DFT results

Task: estimate the DFT-r2SCAN result for GdCu₁₈In₉Ga₈O₃₆ in P-3m1, trigonal.
Answer: shear modulus 44 GPa and Young's modulus 120 GPa